DFT results

We ran r2SCAN-D4/SMD//B3LYP-D4 on the rupture of the Ge–O linkage of Ge(OH)₃-OH by the F⁻ anion with water as solvent (3 further explicit waters, etchant at 1 mol/L, associative path) (remark: this method missed its lab check; in ωB97M-V/SMD it lies below a neighboring minimum, so is no barrier from that side) and found that its free energy of the second transition state (2 hydrogen transfers) with respect to the isolated reactants at 25 °C is 42.9 kJ/mol. We ran PBE0-D3(BJ)/SMD//B3LYP-D4 on the rupture of the silicon-silicon dimer bond of SiH-Si by the aqueous HF₂⁻ anion in a model silicon cluster (a nine-atom cage taken from Si(100) and passivated with hydrogen) (3 further explicit waters, etchant at 1 mol/L, associative path) (remark: this method missed its lab check; no saddle was found, so a constrained structure stands in for it) and found that its free energy of the second transition state (Si–Si bond breaking) with respect to the isolated reactants at 25 °C is 82.7 kJ/mol. When the B-O bond-breaking step in the acid hydrolysis of borosilicate glass by aqueous H₃O⁺ (cluster model B(OH)₂-OSi(OH)₃) (1 further explicit water, etchant at 1 mol/L, associative path) is calculated with DLPNO-CCSD(T)/CBS//B3LYP-D4 plus ωB97M-V/SMD solvation (remark: this method missed its lab check; in ωB97M-V/SMD it lies below a neighboring minimum, so is no barrier from that side; with so few waters the separated reactants lie too high, so the etchant seems too reactive), the relative free energy of the second transition structure (H transfer) at 25 °C, with the sum of the isolated reactants set to zero is 71.8 kJ/mol. We ran DLPNO-CCSD(T)/CBS//B3LYP-D4 plus ωB97M-V/SMD solvation on the aqueous cleavage of the Si-Si bond of SiH(OSiH3)(SiH3)-SiH3 (a cluster model of silicon's native oxide) by water (3 further explicit waters, in pure water, associative path) (remark: this method missed its lab check; in ωB97M-V/SMD it lies below a neighboring minimum, so is no barrier from that side) and found that its relative free energy of the second transition structure (H transfer) at 25 °C, with the sum of the isolated reactants set to zero is 97.7 kJ/mol. When the aqueous cleavage of the Si-O bond of Si(OSi(OH)3)F2-OSi(OH)3 (a cluster model of SiO2) by HF with H3O⁺ (3 further explicit waters, etchant at 1 mol/L, its parts already together, associative path) is calculated with r2SCAN-D4/SMD//B3LYP-D4 (remark: this method missed its lab check; in ωB97M-V/SMD it lies below a neighboring minimum, so is no barrier from that side), the relative free energy of the second transition structure (H transfer) at 25 °C, with the sum of the isolated reactants set to zero is 30.9 kJ/mol and the free energy of the third transition state (Si-O bond breaking) with respect to the isolated reactants at 25 °C is 35.5 kJ/mol. We ran r2SCAN-D4/SMD//B3LYP-D4 on Si–N bond cleavage in Si(NH₂)₃-NHSi(CH₃)₃ (a cluster model of SiCN) by H₃PO₄ in aqueous solution (3 further explicit waters, etchant at 1 mol/L, associative path) (remark: this method missed its lab check; in ωB97M-V/SMD it lies below a neighboring minimum, so is no barrier from that side) and found that its free energy of the second transition state (2 hydrogen transfers) with respect to the isolated reactants at 25 °C is -32.7 kJ/mol and its Gibbs energy ΔG of transition state 3 (hydrogen transfer step) with respect to infinitely separated reactants at 25 °C is -67.7 kJ/mol. When the breaking of the boron–oxygen bond of B(OH)F–OSi(OH)₃, a molecular model of borosilicate glass, by solvent water with the aid of H₃PO₄ (3 further explicit waters, etchant at 1 mol/L, associative path) is calculated with r2SCAN-D4/SMD//B3LYP-D4 (remark: this method missed its lab check; in ωB97M-V/SMD it lies below a neighboring minimum, so is no barrier from that side), the relative free energy of the second transition structure (H transfer) at 25 °C, with the sum of the isolated reactants set to zero is -4.9 kJ/mol. When the aqueous cleavage of the Si-N bond of Si(NH2)3-NH2 (a cluster model of silicon nitride) by water (helped by acetic acid) (3 further explicit waters, etchant at 1 mol/L, associative path) is calculated with ωB97M-V/SMD//B3LYP-D4 (remark: this method missed its lab check; in ωB97M-V/SMD it lies below a neighboring minimum, so is no barrier from that side), the relative free energy of the second transition structure (H transfer) at 25 °C, with the sum of the isolated reactants set to zero is -9.9 kJ/mol. When the silicon nitride wet-etch step in which water, aided by H₃PO₄, cleaves the Si-N bond of the model cluster Si(OH)₃-NHSi(OH)₃ in aqueous solution (3 further explicit waters, etchant at 1 mol/L, associative path) is calculated with PBE0-D3(BJ)/SMD//B3LYP-D4 (remark: this method missed its lab check; a structure keeps a stray imaginary mode), the G(TS2) − G(separated reactants) for Si–N bond breaking with H transfer at 25 °C is 34.0 kJ/mol. When the aqueous cleavage of the B-O bond of [B(OH)F2-OSiH3]⁻ (a cluster model of borosilicate glass) by water (helped by H3PO4) (3 further explicit waters, etchant at 1 mol/L, dissociative path) is calculated with PBE0-D3(BJ)/SMD//B3LYP-D4 (remark: this method missed its lab check; no saddle was found, so a constrained structure stands in for it; in ωB97M-V/SMD it lies below a neighboring minimum, so is no barrier from that side), the Gibbs free energy of TS2 (B–O bond formation) relative to the separated reactants at 25 °C is 46.8 kJ/mol. We ran ωB97M-V/SMD//B3LYP-D4 on the aqueous cleavage of the Si-N bond of Si(NH2)2(OH)-NHSiH3 (a cluster model of silicon nitride) by HF with acetic acid (3 further explicit waters, etchant at 1 mol/L, its parts already together, associative path) (remark: this method missed its lab check; in ωB97M-V/SMD it lies below a neighboring minimum, so is no barrier from that side) and found that its relative free energy of the second transition structure (H transfer) at 25 °C, with the sum of the isolated reactants set to zero is -48.6 kJ/mol. We ran ωB97M-V/C-PCM//B3LYP-D4 on the wet chemical oxidation of the Ge-Si bond in SiGe (cluster model GeH(GeH₃)₂-SiH₃) by HO₂⁻ in water (3 further explicit waters, etchant at 1 mol/L, multistep oxidation) (remark: this method missed its lab check; the vibrations don't confirm a saddle) and found that its ΔG_TS2 relative to the free reactants (Ge-Si breaking, T = 25 °C) is 19.8 kJ/mol. We ran ωB97M-V/SMD//B3LYP-D4 on Ge–Sn bond cleavage in Ge(OH)₃-SnH₃ (a cluster model of GeSn) by HF in aqueous solution (3 further explicit waters, etchant at 1 mol/L, associative path) (remark: this method missed its lab check; the vibrations don't confirm a saddle) and found that its ΔG_TS2 relative to the free reactants (Ge-Sn breaking, T = 25 °C) is 131.0 kJ/mol. When the aqueous cleavage of the Si-Cl bond of Si(OSiH3)2(OH)-Cl (a cluster model of SiO2 with leftover Cl) by HF (3 further explicit waters, etchant at 1 mol/L, associative path) is calculated with r2SCAN-D4/SMD//B3LYP-D4 (remark: this method missed its lab check; in ωB97M-V/SMD it lies below a neighboring minimum, so is no barrier from that side), the ΔG_TS2 relative to the free reactants (Si-Cl breaking, T = 25 °C) is 17.4 kJ/mol. When aqueous Si–N hydrolysis of the Si(NH₂)₂F-NHSiH₃ cluster model of SiN_x with water as the attacking species (4 further explicit waters, in pure water, associative path) is calculated with LC-ωPBE-D3(BJ)/SMD//B3LYP-D4 (remark: this method missed its lab check; in ωB97M-V/SMD it lies below a neighboring minimum, so is no barrier from that side), the relative free energy of the second transition structure (H transfer) at 25 °C, with the sum of the isolated reactants set to zero is 51.9 kJ/mol, the Gibbs free energy of TS3 (2 H transfers) relative to the separated reactants at 25 °C is 46.1 kJ/mol and the free energy of the fifth transition state (hydrogen transfer) with respect to the isolated reactants at 25 °C is 20.2 kJ/mol. When the aqueous cleavage of the Si-Si bond of SiH2(SiH3)-SiH3 (a cluster model of silicon) by F⁻ with NH4⁺ (3 further explicit waters, etchant at 1 mol/L, its parts already together, associative path) is calculated with ωB97M-V/SMD//B3LYP-D4 (remark: this method missed its lab check; no saddle was found, so a constrained structure stands in for it; in ωB97M-V/SMD it lies below a neighboring minimum, so is no barrier from that side), the free energy of the second transition state (Si–Si bond breaking) with respect to the isolated reactants at 25 °C is 94.5 kJ/mol. We ran r2SCAN-D4/SMD//B3LYP-D4 on the wet-etch step in which aqueous F⁻ breaks the Si-Ge bond of the SiGe cluster model SiH₃-GeH₃ (3 further explicit waters, etchant at 1 mol/L, associative path) (remark: this method missed its lab check; no saddle was found, so a constrained structure stands in for it; in ωB97M-V/SMD it lies below a neighboring minimum, so is no barrier from that side) and found that its ΔG_TS2 relative to the free reactants (Si-Ge breaking, T = 25 °C) is 62.0 kJ/mol. We ran ωB97M-V/C-PCM//B3LYP-D4 on NH₃-assisted hydrolysis of the Si-Cl bond of Si(SiH₃)₃-Cl (cluster model of halogen-etched Si) in water (3 further explicit waters, etchant at 1 mol/L, associative path) (remark: this method missed its lab check; in ωB97M-V/SMD it lies below a neighboring minimum, so is no barrier from that side) and found that its relative Gibbs energy of TS2 at 25 °C (Si-Cl cleavage and 2 H transfers, separated reactants set to zero) is 14.0 kJ/mol. We ran ωB97M-V/C-PCM//B3LYP-D4 on the aqueous cleavage of the Ge-O bond of Ge(GeH3)3-OGeH3 (a cluster model of germanium's native oxide) by OH⁻ (3 further explicit waters, etchant at 1 mol/L, associative path) (remark: this method missed its lab check; no saddle was found, so a constrained structure stands in for it) and found that its ΔG_TS2 relative to the free reactants (Ge-O breaking, T = 25 °C) is 42.2 kJ/mol. We ran ωB97M-V/C-PCM//B3LYP-D4 on the aqueous GeH(SiH₃)F-SiH₃ + HF₂⁻ reaction (Ge–Si cleavage, SiGe cluster model) (3 further explicit waters, etchant at 1 mol/L, associative path) (remark: this method missed its lab check; no saddle was found, so a constrained structure stands in for it) and found that its ΔG_TS2 relative to the free reactants (Ge-Si breaking, T = 25 °C) is 144.4 kJ/mol. We ran ωB97M-V/C-PCM//B3LYP-D4 on the aqueous cleavage of the Si-O bond of Si(OSiH3)2F-OSiH3 (a cluster model of SiO2) by water (helped by NH3) (3 further explicit waters, etchant at 1 mol/L, associative path) (remark: this method missed its lab check; in ωB97M-V/SMD it lies below a neighboring minimum, so is no barrier from that side) and found that its free energy of the second transition state (2 hydrogen transfers) with respect to the isolated reactants at 25 °C is 58.6 kJ/mol and its ΔG(isolated reactants → TS3) at 25 °C with Si-O bond breaking and H transfer in TS3 is 56.2 kJ/mol. We ran ωB97M-V/SMD//B3LYP-D4 on the SiF-Si + HF₂⁻ reaction in water (Si–Si cleavage below the dimer, H-capped Si9 cluster of Si(100)) (3 further explicit waters, etchant at 1 mol/L, associative path) (remark: this method missed its lab check; no saddle was found, so a constrained structure stands in for it; in ωB97M-V/SMD it lies below a neighboring minimum, so is no barrier from that side) and found that its free energy of the second transition state (Si–Si bond breaking) with respect to the isolated reactants at 25 °C is 54.9 kJ/mol. We ran PBE0-D3(BJ)/SMD//B3LYP-D4 on hydrolytic Si–N scission by the acid H₃O⁺(aq) in a Si(NH₂)₂F-NHSiH₃ cluster representing silicon nitride (4 further explicit waters, etchant at 1 mol/L, associative path) (remark: this method missed its lab check; in ωB97M-V/SMD it lies below a neighboring minimum, so is no barrier from that side) and found that its relative free energy of the second transition structure (H transfer) at 25 °C, with the sum of the isolated reactants set to zero is -24.0 kJ/mol. We ran LC-ωPBE-D3(BJ)/SMD//B3LYP-D4 on SiH₂(SiH₃)-SiH₃ + HO₂⁻ (aqueous Si–Si cleavage, O–O bond retained, Si cluster model) (3 further explicit waters, etchant at 1 mol/L, associative path) (remark: this method missed its lab check; no saddle was found, so a constrained structure stands in for it) and found that its free energy of the second transition state (Si–Si bond breaking) with respect to the isolated reactants at 25 °C is 84.2 kJ/mol.